Simulation summary

crystal & symmetry & case & functional & remark & result \\
\hline
interstitial Ru solute atom in hydrogenated amorphous silicon carbonitride SiCN:H (21% H) & - & charge +4, Fermi level at mid-gap, mean over cells' lowest sites & DD-PBE0 on r²SCAN geometries & not checked against measurements; the glass is a bond-switching model; an electronic state is unsure; the guest binds to a flaw of the glass in some cells; the glass settled further in some cells; charge or spin leaves the guest in some cells & solution energy (against a free Ru atom) 2.27 eV \\
process ZnCl2(g) + e⁻ → ZnCl(g) + Cl⁺(g) + 2e⁻ & - & - & r²SCAN-D4//ωB97X-D3(BJ) & not checked against measurements & thermochemical threshold energy at 0 K 17.39 eV \\
gas-phase dissociative ionization e⁻ + RhCp(NCMe) → Rh(NCMe)⁺ (rearranged) + Cp + 2 e⁻ & - & NCMe: acetonitrile & r²SCAN-D4//ωB97X-D3(BJ) & not checked against measurements & thermochemical threshold energy at 0 K 9.55 eV \\
Al8Mo3 & #12 & Al lattice sites left vacant at random, 6.1 per 100 lattice sites, or 8% of the Al sites, atoms at rest, averaged over directions & LDA + Kubo-Greenwood on PBEsol geometries & not checked against measurements; unreliable and perhaps mostly an artifact, as the method gives even the perfect crystal a sizable resistivity; the host has few or slow carriers, so it may be off severalfold & residual resistivity 790 μΩ cm; residual resistivity per defect concentration 130 μΩ cm per % of sites \\
reaction Ir(EtCp)(chd)* → Ir(cyclo[C(CHCH3)CHCHCHCH])(chd)* + H* on Ir(211) & - & chd: 1,3-cyclohexadiene & rev-vdW-DF2 & the saddle is mainly another motion than the bond's breaking & C-H distance in the transition state (breaking bond) 1.16 Å; magnitude of the transition state's imaginary frequency (rigid slab) 148 cm-1; net Bader charge on the adsorbate in the transition state -0.10 e; zero-point correction to the forward barrier -0.05 eV \\
homogeneous gas reaction YCl3 + SiH3 → YCl2 + SiH3Cl (abstraction route) & - & - & ωB97M-V on a saddle from the learned potential OrbMol-v2 & not checked against measurements; DFT didn't confirm this saddle & transition-state electronic energy relative to the separated reactants (doublet path) 3.7 kJ/mol \\
the Zr adatom on Al/Zr-terminated CrB-type ZrAl(001) & - & ideal cut & r²SCAN + transition-state theory with r²SCAN vibrations & this method missed its lab check on pure metals' adatoms; its lowest form is Zr on Al's site plus Al adatom; a lower path may exist; may include the magnetism of the slab's underside; uses lower magnetic states in which it wasn't relaxed; this ideal face wouldn't be stable in equilibrium & log10 of the defect's own diffusion coefficient in cm²/s at 300 °C (across [100]) -20.5 \\
gas-phase dissociative ionization e⁻ + MgCpH → MgH + Cp⁺ + 2 e⁻ & - & - & PBE0-D3(BJ)//ωB97X-D3(BJ) & not checked against measurements & thermochemical threshold energy at 0 K 11.78 eV \\
gaseous SnH(NH2) & - & name: amidohydridotin & binary-encounter-Bethe (BEB) theory on Hartree-Fock orbitals with an ωB97M-V threshold & not checked against measurements & peak total electron-impact ionization cross section 7.46 Å²; electron energy at the peak of the ionization cross section 58 eV \\
acetylacetone (enol) adsorbed on Mo(110), with half a layer of O in threefold hollows (2×1) & - & coverage 0.89 per nm², intact & r²SCAN+rVV10 & at best metastable, as a reacted form is lower in r2SCAN+rVV10 & shortest bond from adsorbate O to surface Mo 2.25 Å; shortest hydrogen bond (O-H···O, from the adsorbate's H to the acceptor) 1.51 Å; largest change in C-O bond length on adsorption 0.035 Å; largest change in O-H bond length on adsorption -0.021 Å; largest change in C-C bond length on adsorption -0.019 Å \\
gaseous VCl3(SMe)⁺ & - & singlet, cation of: trichloro(methanethiolato)vanadium & r²SCAN-D4//ωB97X-D3(BJ) & - & electronic energy of the triplet relative to the singlet 1.01 eV \\
ZB GaN containing 4.17% calcium and 4.17% hafnium (cation basis) & - & stress-free, one quasi-random Ga44Ca2Hf2N48 cell & GGA-PBEsol & not checked against measurements & lattice constant a 4.545 Å \\
amorphous gallium zinc oxide with an atomic Ga:Zn ratio of 1:1 & - & O atom (bonded to 2 Ga and 1 Zn; 3.62 Å from the defect) at an O vacancy holding one H (charge +1; as H on metal; the missing O was bonded to 2 Ga and 1 Zn; nearest metals Zn at 1.9 Å, Ga at 2.1 Å, Ga at 2.2 Å, Ga at 3.2 Å and Zn at 3.2 Å) & r²SCAN & such values missed their lab check; a learned potential made the glass & quadrupole coupling C_Q of ¹⁷O 4.76 MHz; field-gradient asymmetry η 0.52 \\
CHCHCO adsorbed on Rh(211) & - & - & rev-vdW-DF2 & - & shortest bond from adsorbate C to surface Rh 1.98 Å; shortest bond from adsorbate O to surface Rh 2.12 Å; C-H bond length within the adsorbate 1.10 Å; longest C-C bond length within the adsorbate 1.46 Å; C-O bond length within the adsorbate 1.27 Å \\
adsorbate-free In2O3(111) (bixbyite) & - & reaction In* + CF3COOH(g) → In(CF3COO)* + H* (on O) at a top In atom (originally bonded to 5 O), 1.78 nm² cell & HSE06-D3(BJ)//r²SCAN+rVV10 & not checked against measurements; a state may be metastable & reaction energy of the ligand's uptake -2.40 eV \\
SiHF2 adsorbed on C49 TiSi2(021) with Si termination (a < c < b setting) & - & - & RPBE//rev-vdW-DF2 & the same calculation in rev-vdW-DF2 missed its lab check & formation energy (against HF(g), SiH4(g) and H2(g)) -2.40 eV \\